{"formula": "potassium silver fluoride KAgF₆", "sg": "R-3m", "xc": "r2SCAN meta-GGA", "heat of formation [eV atom⁻¹]": -1.50}
{"formula": "ordered Si₀.₇₅Ge₀.₂₅C", "sg": "Amm2", "xc": "GFN1-xTB (tight binding)", "hole conductivity effective mass (directional harmonic mean) [mₑ]": 1.060, "VRH shear modulus G [GPa]": 104.0, "aggregate Young's modulus Y (VRH) [GPa]": 262.6, "ΔH_mix relative to SiC (P42/mnm) and GeC (P42/mnm) [meV per atom]": -59.97, "Poisson's ratio (Hill)": 0.262, "empirical Vickers hardness estimate [GPa]": 15.71}
{"formula": "Fe3Co4", "sg": "R-3m", "case": "neutral Co vacancy (site 1 of 2), 28-atom cell", "xc": "DFT (PBEsol)", "largest host-atom relaxation distance [angstrom]": 0.083}
{"formula": "ordered LiBr₀.₅I₀.₅", "sg": "Cm", "xc": "PET-OMat-S+D3(BJ) (machine-learned potential)", "average volume per atom [Å³/atom]": 27.1}
{"formula": "H₂O₅Sr₃V₂", "sg": "Immm", "case": "substitutional N impurity at the O site (site 1 of 3), doped with 5% nitrogen", "xc": "HSE06 hybrid DFT", "remark": "not the ground state", "total magnetization of the cell [μ_B]": 15, "largest atomic spin magnetic moment [μ_B]": 1.486}
{"formula": "Ge₂SiTi₃Zr₃", "sg": "P-62m", "xc": "optPBE-vdW", "remark": "doubtful: it includes the strain energy of another functional's geometry", "heat of formation [eV atom⁻¹]": -0.76}
{"formula": "palladium nickel telluride Pd₂NiTe₆", "sg": "C2/m", "xc": "r2SCAN meta-GGA", "separation of the closest pair of atoms [angstrom]": 2.555}
{"formula": "zirconium nitride Zr₄N₃", "sg": "I4/mmm", "case": "(1 0 0) facet, 9.1 Å thick film", "xc": "DFT-LDA", "electronic DOS in a window of about ±0.2 eV centered on the Fermi energy [states/eV per atom]": 0.563}
{"formula": "intermetallic IrCo₅Al₆", "sg": "Cmmm", "xc": "r2SCAN meta-GGA", "heat of formation [eV atom⁻¹]": -0.62}
{"formula": "zinc aluminum tin nitride Zn₃Al₂Sn₃N₈", "sg": "Pm", "case": "substitutional Ge impurity at the Sn site (site 1 of 3), site fraction 1/6", "xc": "r2SCAN meta-GGA", "lattice parameter along the a axis [angstrom]": 5.722, "unit cell dimension b [angstrom]": 3.312, "cell length c [angstrom]": 10.63, "mean dopant-site bond length (CN = 4) [angstrom]": 1.869, "relative change in volume per atom [%]": -2.630}
{"formula": "Pd3PtGe2", "sg": "C2/c", "case": "Sb substituting for Ge, 1 in 8", "xc": "PET-OMAD-S (machine-learned potential)", "substitutional energy [eV]": 0.34}
{"formula": "ordered ZrRhSb₀.₂₅As₀.₇₅", "sg": "P-43m", "xc": "DFT (PBEsol)", "electron effective mass m* [mₑ]": 0.32}
{"formula": "intermetallic Mg₃Ru₂PtSn₃", "sg": "P-62m", "xc": "r2SCAN meta-GGA", "average volume per atom [Å³/atom]": 17.7}
{"formula": "Pd2CoNi3Sn8", "sg": "P1", "xc": "DFT (PBEsol)", "polycrystalline P-wave velocity [km s⁻¹]": 4.458, "S-wave velocity of the polycrystalline material [km s⁻¹]": 2.308, "Debye temperature from elastic constants [K]": 291.6}
{"formula": "NaICl2", "sg": "P63/mmc", "case": "(10-10) surface, 3.8 Å film", "xc": "r2SCAN meta-GGA", "IP [eV]": 6.17}
{"formula": "Ti2Pd9Al", "sg": "P4/mmm", "case": "Pb substituting for Al, 1 in 4", "xc": "r²SCAN+rVV10", "electronic DOS in a window of about ±0.4 eV centered on the Fermi energy [states/eV per atom]": 0.391}